Relaxed structures from a DFT study of Ni substituting for Ru at the metastable form of the coincidence interface of RuAl(110) with O-terminated α-quartz SiO2(0001)

They can include metastable forms and reference structures, such as a clean host or a free molecule. Learned potentials proposed many of the starting structures, and made any amorphous part.

A periodic cell (Al66NiO72Ru65Si30, net moment 0.4 μB), relaxed in r2SCAN with the first 38 atoms held:
234
Lattice="0 8.4365 0 -14.9137 0 0 -0.3775 -0.368 24.6038" pbc="T T T"
Si -12.149 1.539 21.187
Si -7.109 1.477 21.15
Si -4.589 5.694 21.161
Si -9.642 5.775 21.164
Si -2.191 1.655 21.312
Si -14.53 5.957 21.252
O -5.841 2.028 22.003
O -3.254 6.054 22.018
O -13.243 0.809 22.143
O -10.845 1.827 22.109
O -10.687 4.999 22.146
O -5.65 5.104 22.238
O -13.221 6.101 22.187
O -8.434 6.204 22.179
O -8.008 0.705 22.294
O -0.905 1.721 22.322
O -3.345 1.263 22.426
O -0.666 5.483 22.448
Al -5.066 1.272 23.49
Al -14.29 1.354 23.508
Al -2.251 5.518 23.451
Ru -9.938 3.483 23.61
Ru -6.444 3.463 23.625
Al -11.145 5.762 23.739
Ru -9.379 7.643 23.668
Ru -12.75 7.711 23.694
Ru -3.587 7.673 23.72
Al -10.987 1.09 23.755
Al -8.199 1.656 23.828
Ru -0.695 3.489 23.822
Al -8.128 5.328 23.751
Al -14.022 5.457 23.793
Ru -6.732 7.784 23.785
Al -2.129 1.328 23.922
Ru -3.637 3.45 23.909
Al -5.231 5.747 23.873
Ru -0.716 7.587 23.914
Ru -12.616 3.34 23.998
Ru -6.237 1.713 1.112
Ru -12.243 1.821 1.062
Ru -3.237 5.91 1.117
Ru -9.24 5.958 1.147
Ru -9.254 1.725 1.194
Ru -0.241 1.7 1.208
Ru -3.335 1.761 1.194
Al -7.758 3.843 1.176
Ru -12.212 5.908 1.172
Ru -6.296 5.968 1.187
Ru -0.337 6.013 1.151
Al -10.733 8.051 1.169
Al -4.752 8.053 1.214
Al -1.733 3.819 1.303
Al -13.831 3.889 1.342
Al -10.617 3.867 1.325
Al -4.843 3.867 1.26
Al -13.641 8.062 1.272
Al -7.78 8.065 1.275
Al -1.856 8.106 1.292
Al -13.675 1.729 3.338
Al -10.755 1.745 3.319
Al -7.727 1.717 3.307
Al -4.811 1.744 3.32
Al -1.781 1.724 3.308
Ru -12.226 3.847 3.34
Ru -3.274 3.832 3.321
Ru -6.289 3.853 3.312
Al -10.71 5.943 3.308
Al -4.74 5.943 3.268
Al -13.72 5.959 3.31
Al -7.788 5.97 3.308
Al -1.794 5.96 3.306
Ru -12.194 8.056 3.325
Ru -9.263 8.075 3.338
Ru -6.252 8.052 3.338
Ru -3.301 8.069 3.333
Ru -0.28 8.062 3.332
Ru -9.211 3.826 3.356
Ru -0.301 3.839 3.392
Ru -3.284 1.727 5.413
Ru -0.277 1.735 5.43
Al -10.773 3.837 5.438
Al -4.75 3.843 5.382
Ru -9.248 5.933 5.449
Ru -0.305 5.944 5.416
Ru -12.213 5.958 5.427
Ru -6.246 5.952 5.383
Ru -3.263 5.963 5.407
Al -1.777 8.067 5.425
Ru -12.214 1.718 5.474
Ru -9.244 1.742 5.459
Ru -6.259 1.741 5.462
Al -13.673 3.839 5.481
Al -7.734 3.84 5.453
Al -1.802 3.838 5.467
Al -13.706 8.056 5.45
Al -10.711 8.057 5.491
Al -7.762 8.063 5.46
Al -4.771 8.071 5.466
Al -7.691 5.955 7.448
Al -4.737 5.976 7.433
Al -1.793 1.749 7.471
Ru -6.207 3.829 7.54
Ru -3.315 3.844 7.533
Al -13.757 5.95 7.461
Al -10.74 5.949 7.541
Ru -3.235 8.062 7.55
Ru -0.317 8.056 7.55
Al -13.719 1.725 7.582
Al -10.751 1.71 7.588
Al -7.735 1.707 7.559
Al -4.724 1.716 7.587
Ru -9.246 3.823 7.568
Ru -0.274 3.833 7.553
Al -1.78 5.944 7.572
Ru -12.227 8.034 7.595
Ru -6.241 8.066 7.592
Ru -12.199 3.851 7.66
Ru -9.223 8.037 7.655
Ru -7.71 3.986 9.539
Al -1.801 3.99 9.489
Ru -6.087 5.968 9.629
Al -13.771 8.103 9.553
Al -4.677 8.211 9.599
Ru -9.254 1.696 9.724
Al -13.806 3.719 9.694
Al -4.728 3.776 9.706
Ru -12.408 5.882 9.702
Ru -9.095 6.013 9.656
Ru -3.421 5.974 9.718
Al -1.779 7.943 9.67
Al -10.883 8.054 9.709
Al -7.605 8.112 9.748
Ru -0.465 1.725 9.782
Ru -6.252 1.792 9.779
Ru -3.1 1.779 9.782
Al -10.552 3.843 9.755
Ru -0.195 5.93 9.845
Ru -12.253 1.713 9.862
Ru -10.795 5.929 11.465
Al -7.716 2.571 11.622
Ni -4.82 6.796 11.638
Ru -9.308 7.893 11.594
Ru -12.1 3.683 11.703
Al -1.96 5.742 11.721
Al -13.951 1.251 11.842
Al -4.714 1.6 11.778
Al -1.327 2.73 11.846
Al -7.469 5.965 11.826
Ru -10.652 1.829 11.857
Al -13.546 6.374 12.118
O -7.505 4.326 12.637
O -2.207 4.087 12.707
O -4.751 0.082 12.758
O -14.428 8.12 12.787
O -13.503 4.744 12.985
O -8.798 2.355 13.061
O -14.815 2.477 13.075
O -4.484 2.777 13.05
O -12.053 6.805 13.067
O -6.516 6.752 13.109
O -1.773 6.764 13.111
O -10.283 0.324 13.182
Si -3.432 3.695 13.794
Si -0.778 7.768 13.83
Si -8.313 3.656 13.902
Si -5.778 7.95 13.89
Si -14 3.592 14.007
Si -11.235 7.783 14.052
O -1.612 0.611 14.385
O -4.132 5.011 14.405
O -6.775 0.65 14.465
O -9.459 4.599 14.528
O -12.829 2.829 14.846
O -12.294 0.261 14.86
O -2.674 2.926 14.999
O -14.938 4.388 15.049
O -7.338 3.159 15.097
O -10.27 7.013 15.105
O -14.971 7.064 15.099
O -4.951 7.37 15.161
Si -2.052 1.58 15.613
Si -6.996 1.687 15.691
Si -9.611 5.688 15.731
Si -4.449 5.935 15.697
Si -12.261 1.598 15.755
Si -14.607 5.727 15.906
O -10.756 1.873 16.279
O -13.045 5.799 16.304
O -8.147 5.952 16.362
O -5.638 1.816 16.545
O -0.732 1.951 16.459
O -3.076 6.132 16.527
O -3.131 0.938 16.631
O -8.221 1.188 16.622
O -5.588 5.296 16.662
O -10.587 5.137 16.899
O -13.192 1.324 17.044
O -0.563 5.62 17.247
Si -9.634 1.427 17.372
Si -7.005 5.5 17.427
Si -4.47 1.234 17.489
Si -12.034 5.487 17.529
Si -14.673 1.483 17.649
Si -2.099 5.668 17.716
O -10.032 0.046 18.125
O -4.914 -0.154 18.17
O -7.407 4.121 18.179
O -2.504 4.198 18.221
O -0.297 0.092 18.266
O -12.569 4.197 18.339
O -9.517 2.605 18.471
O -11.962 6.758 18.525
O -6.899 6.655 18.555
O -4.21 2.299 18.684
O -14.625 2.594 18.822
O -2.143 6.725 18.94
Si -8.488 3.567 19.261
Si -5.935 7.718 19.286
Si -11.003 7.842 19.256
Si -3.432 3.533 19.351
Si -13.575 3.639 19.468
Si -1.148 7.875 19.471
O -6.797 0.483 19.919
O -11.879 0.594 19.902
O -4.433 4.638 19.944
O -9.254 4.815 19.926
O -14.434 4.841 20.109
O -2.079 0.54 20.178
O -7.816 2.754 20.471
O -10.203 7.124 20.459
O -5.115 7.061 20.497
O -12.74 2.942 20.649
O -2.507 3.053 20.598
O -15.033 7.322 20.582

A periodic cell (Al66NiO72Ru65Si30, net moment 3.4 μB), relaxed in r2SCAN with the first 38 atoms held:
234
Lattice="0 8.4365 0 -14.9137 0 0 -0.3775 -0.368 24.6038" pbc="T T T"
Si -12.149 1.539 21.187
Si -7.109 1.477 21.15
Si -4.589 5.694 21.161
Si -9.642 5.775 21.164
Si -2.191 1.655 21.312
Si -14.53 5.957 21.252
O -5.841 2.028 22.003
O -3.254 6.054 22.018
O -13.243 0.809 22.143
O -10.845 1.827 22.109
O -10.687 4.999 22.146
O -5.65 5.104 22.238
O -13.221 6.101 22.187
O -8.434 6.204 22.179
O -8.008 0.705 22.294
O -0.905 1.721 22.322
O -3.345 1.263 22.426
O -0.666 5.483 22.448
Al -5.066 1.272 23.49
Al -14.29 1.354 23.508
Al -2.251 5.518 23.451
Ru -9.938 3.483 23.61
Ru -6.444 3.463 23.625
Al -11.145 5.762 23.739
Ru -9.379 7.643 23.668
Ru -12.75 7.711 23.694
Ru -3.587 7.673 23.72
Al -10.987 1.09 23.755
Al -8.199 1.656 23.828
Ru -0.695 3.489 23.822
Al -8.128 5.328 23.751
Al -14.022 5.457 23.793
Ru -6.732 7.784 23.785
Al -2.129 1.328 23.922
Ru -3.637 3.45 23.909
Al -5.231 5.747 23.873
Ru -0.716 7.587 23.914
Ru -12.616 3.34 23.998
Ru -6.235 1.712 1.111
Ru -12.242 1.82 1.059
Ru -3.236 5.908 1.118
Ru -9.238 5.957 1.145
Ru -9.252 1.724 1.191
Ru -0.242 1.7 1.207
Ru -3.333 1.76 1.193
Al -7.754 3.842 1.171
Ru -12.21 5.906 1.17
Ru -6.293 5.966 1.187
Ru -0.337 6.009 1.151
Al -10.732 8.049 1.163
Al -4.748 8.052 1.21
Al -1.733 3.817 1.303
Al -13.829 3.888 1.341
Al -10.615 3.866 1.322
Al -4.841 3.865 1.26
Al -13.644 8.06 1.263
Al -7.775 8.064 1.268
Al -1.855 8.104 1.29
Al -13.675 1.73 3.328
Al -10.75 1.743 3.313
Al -7.722 1.711 3.304
Al -4.801 1.74 3.319
Al -1.784 1.721 3.308
Ru -12.218 3.847 3.336
Ru -6.288 3.846 3.314
Ru -3.274 3.83 3.323
Al -10.709 5.942 3.306
Al -4.741 5.938 3.273
Al -13.718 5.956 3.309
Al -7.781 5.97 3.304
Al -1.788 5.956 3.311
Ru -12.198 8.055 3.308
Ru -9.258 8.072 3.323
Ru -6.245 8.05 3.327
Ru -3.298 8.061 3.331
Ru -0.276 8.06 3.325
Ru -9.204 3.824 3.35
Ru -0.299 3.836 3.389
Ru -9.237 1.742 5.446
Ru -3.279 1.72 5.42
Ru -0.271 1.732 5.424
Al -10.751 3.835 5.444
Al -4.747 3.839 5.388
Ru -12.213 5.948 5.426
Ru -9.24 5.937 5.438
Ru -6.25 5.94 5.389
Ru -0.293 5.94 5.422
Ru -3.256 5.955 5.411
Al -13.7 8.051 5.441
Al -10.732 8.057 5.44
Al -7.748 8.062 5.442
Al -1.764 8.063 5.412
Ru -12.216 1.722 5.455
Ru -6.246 1.734 5.458
Al -13.671 3.838 5.468
Al -7.735 3.835 5.456
Al -1.797 3.833 5.466
Al -4.771 8.059 5.454
Al -4.746 5.964 7.43
Al -7.722 1.712 7.544
Al -1.78 1.748 7.477
Ru -6.211 3.816 7.547
Ru -3.307 3.83 7.537
Ru -0.257 3.831 7.543
Al -13.729 5.947 7.491
Al -10.737 5.94 7.528
Al -7.701 5.967 7.469
Ru -0.31 8.05 7.543
Ru -3.216 8.06 7.525
Al -13.712 1.718 7.568
Al -10.752 1.729 7.555
Al -4.727 1.714 7.591
Ru -12.201 3.837 7.632
Ru -9.206 3.832 7.592
Al -1.769 5.934 7.574
Ru -12.222 8.041 7.575
Ru -9.271 8.052 7.561
Ru -6.226 8.054 7.577
Al -1.767 3.975 9.479
Al -13.742 8.082 9.547
Al -7.851 8.159 9.529
Ru -7.649 4.029 9.601
Al -4.536 8.228 9.581
Ru -9.279 1.75 9.708
Al -4.775 3.741 9.686
Al -13.764 3.76 9.69
Al -10.599 3.856 9.707
Ru -12.302 5.914 9.736
Ru -3.397 5.933 9.656
Ru -9.196 5.981 9.677
Ru -6.069 6.024 9.689
Al -1.76 7.961 9.663
Al -10.834 8.059 9.691
Ru -12.246 1.71 9.84
Ru -6.266 1.711 9.804
Ru -0.407 1.73 9.761
Ru -3.081 1.805 9.82
Ru -0.192 5.94 9.826
Ru -6.273 7.749 11.3
Ni -9.265 7.845 11.538
Al -7.756 2.592 11.631
Ru -10.751 5.838 11.608
Ru -12.047 3.662 11.705
Al -1.882 5.731 11.698
Al -13.954 1.268 11.836
Al -4.684 1.656 11.795
Ru -10.609 1.77 11.776
Al -1.368 2.696 11.823
Al -7.754 5.817 11.899
Al -13.525 6.359 12.078
O -2.195 4.106 12.689
O -5.058 0.22 12.831
O -7.488 4.275 12.763
O -14.414 8.135 12.772
O -13.513 4.732 12.944
O -10.186 0.212 13.017
O -8.826 2.32 13.082
O -14.833 2.471 13.066
O -4.486 2.832 13.059
O -12.044 6.777 13.081
O -1.762 6.776 13.074
O -6.815 6.835 13.166
Si -3.407 3.724 13.792
Si -0.768 7.774 13.805
Si -14.01 3.595 13.98
Si -8.361 3.589 13.973
Si -11.159 7.787 13.978
Si -5.948 7.941 13.996
O -1.621 0.602 14.373
O -4.106 5.021 14.428
O -9.506 4.574 14.545
O -6.933 0.577 14.674
O -12.18 0.333 14.753
O -12.832 2.854 14.834
O -2.649 2.93 14.98
O -14.941 4.398 15.025
O -10.225 7.028 15.068
O -14.963 7.072 15.077
O -7.423 3.122 15.198
O -5.021 7.325 15.159
Si -2.051 1.577 15.6
Si -12.237 1.618 15.718
Si -9.614 5.696 15.728
Si -4.465 5.918 15.717
Si -7.047 1.683 15.836
Si -14.613 5.734 15.887
O -10.752 1.909 16.301
O -13.056 5.806 16.303
O -8.141 5.939 16.347
O -0.735 1.941 16.454
O -3.144 0.943 16.612
O -5.638 1.846 16.593
O -3.109 6.163 16.556
O -5.598 5.255 16.674
O -8.225 1.222 16.829
O -10.593 5.186 16.91
O -13.193 1.272 16.974
O -0.582 5.628 17.219
Si -7.019 5.475 17.429
Si -4.461 1.234 17.505
Si -9.693 1.446 17.451
Si -12.052 5.491 17.532
Si -14.655 1.464 17.624
Si -2.107 5.679 17.717
O -10.103 0.038 18.132
O -4.922 -0.159 18.165
O -7.455 4.095 18.164
O -2.507 4.204 18.218
O -0.284 0.081 18.258
O -12.567 4.185 18.324
O -9.616 2.617 18.561
O -6.899 6.633 18.554
O -12.011 6.739 18.559
O -4.179 2.281 18.708
O -14.592 2.575 18.797
O -2.132 6.725 18.948
Si -8.517 3.561 19.276
Si -5.943 7.71 19.283
Si -11.046 7.824 19.275
Si -3.42 3.535 19.359
Si -13.57 3.634 19.463
Si -1.136 7.878 19.47
O -6.801 0.475 19.921
O -11.915 0.586 19.907
O -4.43 4.633 19.947
O -9.244 4.834 19.925
O -14.431 4.837 20.106
O -2.068 0.547 20.171
O -7.816 2.753 20.471
O -10.223 7.122 20.47
O -5.115 7.058 20.491
O -12.735 2.945 20.648
O -2.491 3.061 20.605
O -15.025 7.325 20.584

A periodic cell (Al66NiO72Ru65Si30, net moment 2.1 μB), relaxed in r2SCAN with the first 38 atoms held:
234
Lattice="0 8.4365 0 -14.9137 0 0 -0.3775 -0.368 24.6038" pbc="T T T"
Si -12.149 1.539 21.187
Si -7.109 1.477 21.15
Si -4.589 5.694 21.161
Si -9.642 5.775 21.164
Si -2.191 1.655 21.312
Si -14.53 5.957 21.252
O -5.841 2.028 22.003
O -3.254 6.054 22.018
O -13.243 0.809 22.143
O -10.845 1.827 22.109
O -10.687 4.999 22.146
O -5.65 5.104 22.238
O -13.221 6.101 22.187
O -8.434 6.204 22.179
O -8.008 0.705 22.294
O -0.905 1.721 22.322
O -3.345 1.263 22.426
O -0.666 5.483 22.448
Al -5.066 1.272 23.49
Al -14.29 1.354 23.508
Al -2.251 5.518 23.451
Ru -9.938 3.483 23.61
Ru -6.444 3.463 23.625
Al -11.145 5.762 23.739
Ru -9.379 7.643 23.668
Ru -12.75 7.711 23.694
Ru -3.587 7.673 23.72
Al -10.987 1.09 23.755
Al -8.199 1.656 23.828
Ru -0.695 3.489 23.822
Al -8.128 5.328 23.751
Al -14.022 5.457 23.793
Ru -6.732 7.784 23.785
Al -2.129 1.328 23.922
Ru -3.637 3.45 23.909
Al -5.231 5.747 23.873
Ru -0.716 7.587 23.914
Ru -12.616 3.34 23.998
Ru -6.237 1.714 1.11
Ru -12.246 1.817 1.06
Ru -3.238 5.908 1.118
Ru -9.242 5.956 1.144
Ru -9.256 1.724 1.189
Ru -0.245 1.7 1.209
Ru -3.335 1.757 1.192
Al -7.758 3.841 1.172
Ru -12.216 5.904 1.172
Ru -6.297 5.965 1.185
Ru -0.34 6.005 1.152
Al -10.74 8.049 1.159
Al -4.751 8.052 1.209
Al -1.74 3.816 1.305
Al -13.832 3.886 1.344
Al -10.62 3.865 1.323
Al -4.843 3.865 1.261
Al -13.653 8.059 1.266
Al -7.778 8.064 1.266
Al -1.852 8.102 1.286
Al -13.685 1.727 3.333
Al -10.765 1.74 3.308
Al -7.729 1.71 3.295
Al -4.805 1.74 3.316
Al -1.789 1.722 3.307
Ru -12.227 3.846 3.342
Ru -3.282 3.831 3.33
Ru -6.293 3.851 3.316
Al -10.718 5.939 3.304
Al -4.745 5.942 3.272
Al -13.731 5.953 3.315
Al -7.789 5.97 3.303
Al -1.791 5.954 3.312
Ru -12.209 8.05 3.309
Ru -9.273 8.071 3.311
Ru -6.25 8.051 3.32
Ru -3.291 8.062 3.322
Ru -0.287 8.059 3.336
Ru -9.213 3.823 3.353
Ru -0.307 3.833 3.393
Ru -9.254 1.743 5.434
Ru -6.257 1.737 5.445
Ru -3.283 1.73 5.42
Ru -0.288 1.725 5.43
Al -4.763 3.837 5.406
Ru -12.222 5.943 5.427
Ru -9.256 5.926 5.438
Ru -6.257 5.938 5.38
Ru -3.262 5.946 5.411
Ru -0.309 5.939 5.435
Al -13.716 8.045 5.448
Al -10.744 8.052 5.432
Al -7.772 8.057 5.401
Al -4.742 8.059 5.413
Al -1.793 8.058 5.44
Ru -12.229 1.716 5.46
Al -13.689 3.833 5.48
Al -10.768 3.829 5.452
Al -7.742 3.836 5.465
Al -1.804 3.831 5.477
Al -4.748 5.953 7.42
Al -7.738 1.714 7.51
Al -1.797 1.733 7.486
Al -13.737 5.936 7.495
Al -10.741 5.931 7.542
Al -7.708 5.951 7.463
Ru -9.269 8.041 7.531
Ru -6.212 8.07 7.475
Al -13.741 1.714 7.568
Al -10.756 1.718 7.562
Al -4.738 1.725 7.566
Ru -12.214 3.828 7.639
Ru -9.228 3.821 7.596
Ru -6.241 3.813 7.595
Ru -3.324 3.828 7.557
Ru -0.285 3.828 7.558
Al -1.799 5.941 7.596
Ru -12.234 8.034 7.571
Ru -0.326 8.04 7.558
Ru -3.266 8.063 7.567
Al -7.705 8.025 9.363
Al -1.807 3.956 9.499
Ru -7.713 3.92 9.638
Ru -6.1 5.978 9.62
Al -13.752 8.065 9.553
Al -4.76 8.172 9.623
Ru -9.213 1.677 9.674
Ni -6.257 1.732 9.691
Al -13.782 3.737 9.693
Al -10.589 3.789 9.733
Al -4.795 3.758 9.711
Ru -12.306 5.883 9.747
Ru -9.148 5.946 9.715
Ru -3.442 5.952 9.692
Al -1.805 7.945 9.675
Al -10.843 8.023 9.668
Ru -12.258 1.685 9.795
Ru -0.442 1.715 9.782
Ru -3.184 1.752 9.796
Ru -0.196 5.923 9.816
Ru -6.82 -0.049 11.517
Ru -10.674 5.882 11.591
Ru -9.156 8.035 11.569
Al -7.79 2.394 11.671
Ru -12.101 3.692 11.696
Al -1.896 5.724 11.689
Al -13.879 1.284 11.848
Al -4.62 1.605 11.803
Ru -10.758 1.775 11.805
Al -1.318 2.69 11.843
Al -7.162 5.705 11.856
Al -13.481 6.382 12.099
O -2.188 4.087 12.68
O -4.953 0.157 12.789
O -7.332 4.176 12.752
O -14.378 8.119 12.77
O -4.487 2.824 13.03
O -13.522 4.747 12.957
O -10.28 0.27 13.104
O -8.976 2.448 13.066
O -14.81 2.467 13.088
O -12.012 6.756 13.123
O -1.724 6.756 13.068
O -6.738 6.792 13.221
Si -3.406 3.706 13.778
Si -0.739 7.761 13.801
Si -8.335 3.642 13.938
Si -13.994 3.598 13.996
Si -5.846 7.924 13.972
Si -11.211 7.787 14.06
O -1.601 0.586 14.365
O -4.104 4.999 14.423
O -9.413 4.716 14.48
O -6.835 0.579 14.645
O -12.258 0.308 14.824
O -12.81 2.865 14.849
O -2.646 2.904 14.957
O -14.929 4.393 15.044
O -14.946 7.066 15.084
O -10.23 7.089 15.144
O -7.461 3.104 15.185
O -4.928 7.337 15.159
Si -2.041 1.561 15.591
Si -12.239 1.627 15.747
Si -9.578 5.741 15.736
Si -4.429 5.911 15.714
Si -7.027 1.674 15.807
Si -14.59 5.731 15.897
O -10.734 1.886 16.288
O -13.028 5.802 16.293
O -0.727 1.932 16.446
O -8.121 5.976 16.386
O -3.063 6.127 16.544
O -3.138 0.941 16.607
O -5.634 1.869 16.592
O -5.576 5.274 16.672
O -8.205 1.177 16.788
O -10.569 5.156 16.879
O -13.179 1.326 17.024
O -0.543 5.631 17.241
Si -9.66 1.434 17.43
Si -6.99 5.487 17.443
Si -4.456 1.245 17.497
Si -12.02 5.48 17.518
Si -14.658 1.484 17.637
Si -2.074 5.671 17.724
O -10.075 0.044 18.145
O -4.913 -0.147 18.164
O -7.424 4.106 18.175
O -2.475 4.201 18.235
O -15.188 0.095 18.269
O -12.553 4.184 18.321
O -9.575 2.62 18.524
O -11.972 6.734 18.538
O -6.871 6.632 18.579
O -4.166 2.29 18.7
O -14.615 2.602 18.802
O -2.123 6.731 18.942
Si -8.5 3.567 19.27
Si -5.923 7.721 19.291
Si -11.031 7.828 19.274
Si -3.411 3.54 19.362
Si -13.564 3.642 19.457
Si -1.132 7.884 19.472
O -6.792 0.481 19.921
O -11.911 0.58 19.91
O -4.426 4.64 19.941
O -9.244 4.831 19.923
O -14.419 4.848 20.1
O -2.07 0.55 20.169
O -7.818 2.753 20.473
O -10.219 7.125 20.475
O -5.097 7.071 20.501
O -12.735 2.941 20.64
O -2.496 3.065 20.617
O -15.028 7.328 20.591
